| Compound | Case | Theory | Remark | Result |
|---|---|---|---|---|
| Y-substituted polar orthorhombic Hf0.25Zr0.75O2 with Y on 12.5% of cation sites and 3.12% of the O sites vacant to compensate it | fully relaxed, one Zr21Hf7Y4O62 SQS, lowest unconstrained polarization switching pathway found for 32 f.u. | GGA-PBEsol | not checked against measurements; a more distorted form of the stress-free polar phase is lower | switching barrier 9.8 meV per formula unit |
| a 3-atom Zn cluster on monolayer 1T-HfS2 | unreacted with the surface | rev-vdW-DF2 | the same calculation in r2SCAN+rVV10 missed its lab check; the flat form isn't level | energy of the heaped or upright form less the flat-lying form 0.65 eV |
| reaction 2 Ni(iPr-amd)2(g) + 3/2 SiH3Cl(g) → Ni2Si(s) + 4 CH3CH(CH3)NC(CH3)NC(CH3)CH3(g) + 1/2 SiHCl3(g) + 4 H2(g) | iPr-amd: N,N'-diisopropylacetamidinate | r2SCAN+rVV10//rev-vdW-DF2 | this method missed its lab check, putting depositions too far uphill | electronic reaction energy 0.23 eV; reaction free energy with each gas at 1 bar (200 °C) -4.29 eV; reaction free energy with each gas at 1 bar (300 °C) -5.08 eV; reaction free energy with each gas at 1 bar (400 °C) -5.87 eV |
| a-SiO2 with F coverage of 4.1 nm⁻² | Zr atom (bonded to 4 Cl, and to F of the surface) of intact adsorbed ZrCl4, adsorbed at a surface density of 0.69 × 10¹⁴ per cm² | r2SCAN ΔSCF on r2SCAN+rVV10 geometries | its lab check passed, but had no case like this; one small patch, and a learned potential made the glass; the surface is metastable, as it has a lower form; its calibration, in a metal, may not carry over; less sure for a transition metal in a compound | core-level Zr 3d5/2 binding energy (from the vacuum level of the adsorbate-free surface, calibrated to one measured line) 188.70 eV |
| O dangling bond (backed by two Hf) near the interface of amorphous HfO2 on monolayer MoS2 | 1.2 Å into the amorphous HfO2 from interface 1, total charge 0, reaction: O-H + H′2 → O-H′ + HH′ | RPBE | one path at one site in one model; not checked against measurements | forward barrier 1.12 eV; reverse barrier 1.12 eV; reaction energy (final less initial state) 0.00 eV |
| a single O adatom on Ru(10-10) | - | r2SCAN+rVV10 | this method missed its lab check on barriers; the slab's magnetism may be an artefact | hopping diffusion barrier in the easiest direction 0.493 eV |
| beta-Si3N4 | Hf at the Si position next to a N monovacancy, on N bonded to 3 Si at 1.73 Å on average, magnetization 0 μB per cell at charge +3 and 1 μB per cell at charge +2, not the lowest-energy form at charge +2 | HISS | one charge is never the lowest (negative U) | mass-weighted displacement ΔQ between the charge states (+3/+2) 3.61 amu^½ Å; largest displacement of an atom between the charge states (+3/+2) 0.61 Å |
| CH3CH2I* → C2H5* + I* on Mo(110) with 5.3 × 10¹⁴ I atoms/cm² present beforehand | simulation cell of 1.12 nm² in the surface plane | r2SCAN+rVV10//rev-vdW-DF2 | the same calculation in rev-vdW-DF2 missed its lab check on clean surfaces' barriers; any barrier to entering the layer is left out | energy of the transition state relative to the gas-phase reactant -0.17 eV |
| rock-salt MgO | Li at the Mg position next to Li at the Mg position, Q = 0, S = 1, pseudo-D2h symmetry | HSE | HSE06, which gave the structure, may spread the hole too far | net spin on all the Li atoms 0.00 electrons; net spin on all the Mg atoms -0.03 electrons; net spin on all the O atoms 2.03 electrons |
| a Si dangling bond (backed by two Si and one O) with Al in place of the Si near the interface of HfO2/SiO2 on Si(001) | 0.5 Å into the Si from interface 4, the lower (001) face of Si against SiO2 | HSE | one site in one model | net spin moment (charge state -1) 1 μB; length of the Al atom's shortest bond, to O (charge state -1) 1.733 Å; intrinsic atomic orbital (IAO) charge of the Al atom (charge state -1) 0.35 e; largest Hirshfeld spin of one atom, on Al (charge state -1) 0.54 μB |
| Ti-doped monoclinic Hf0.5Zr0.5O2 (P21/c) with 12.5% of cation sites substituted | lattice-matched to the polar phase's (111) plane under +2% biaxial strain, own minimum-energy orientation, cation disorder from a single Hf14Zr14Ti4O64 SQS | DFT-LDA | not checked against measurements | shortest edge of the pseudocubic cell 4.865 Å; middle edge of the pseudocubic cell 5.031 Å; longest edge of the pseudocubic cell 5.242 Å |
| a free-standing (110) film of 6 cation layers cut from non-polar orthorhombic (Pbcn) ZrO2 | indexed on a 5.0 × 5.6 × 5.2 Å cell, bare, held to its symmetry | one-shot HSE06 on r2SCAN+rVV10 orbitals and geometries | this method missed its lab check; the Pbcn crystal isn't quite a minimum; keeps its phase only while its symmetry is held; the k-mesh can miss a band edge | ionisation energy (from the bulk band edge, mean of both faces) 7.33 eV |
| clean (001) face of HfO2 in the monoclinic phase | Si atom (in C6H16NSi; bonded to 2 H and N, and to O of the surface) of reacted SiH3(NiPr2) (split into C6H16NSi (on Hf and O) and H (on Hf)), adsorbed at a surface density of 0.95 × 10¹⁴ per cm² | r2SCAN ΔSCF on r2SCAN+rVV10 geometries | not checked against measurements; the surface is metastable, as it has a lower form; other products may be lower | core-level Si 2p3/2 binding-energy shift (relative to Si bonded to 3 H and N in gaseous SiH3(NiPr2)) 0.76 eV; initial-state part of the Si 2p3/2 shift (relative to Si bonded to 3 H and N in gaseous SiH3(NiPr2)) 2.06 eV; final-state (screening) part of the Si 2p3/2 shift (relative to Si bonded to 3 H and N in gaseous SiH3(NiPr2)) -1.30 eV |
| fluorinated β-Ga2O3(010) with 2.9 terminal and 8.7 bridging F per nm² | etch step *GaF3 + *O + HF(g) + H2O(g) → *GaF3-F + *O-H + H2O(g) (HF splitting its H-F bond over GaF3 and O, with H2O as the proton's relay), periodic slab with a lateral area of 1.37 nm² | r2SCAN+rVV10 | the surface is metastable, as it has a lower form | change in the cell's outward dipole (after the step, with any gaseous product gone, from the surface before the step) -0.38 e Å |
| Si(001)-2×1 with all other surface sites capped by Cl | band of the Si-Cl stretch of Cl bonded to Si (one mode per cell) at the reacting site after the step SiHCl3(g) → SiHCl2* + Cl* (at the two atoms of one dimer (bare Si and bare Si)), lateral cell size 2.4 nm² | r2SCAN+rVV10 | not checked against measurements; the product may have lower forms | infrared intensity (per cell, field normal to the surface) 0.8 km/mol |
| tetragonal (P42/nmc) HfO2:Gd,F with Gd at a cation-site fraction of 12.5% and F at an anion-site fraction of 6.25% | zero stress, one Hf28Gd4O60F4 special quasirandom structure (SQS) | HSE06 on r2SCAN+rVV10 geometries | the same calculation in r2SCAN+rVV10 missed its lab check; the tetragonal cell is distorted, and is tetragonal only on average | energy relative to the polar Pca21 phase 29.1 meV per formula unit |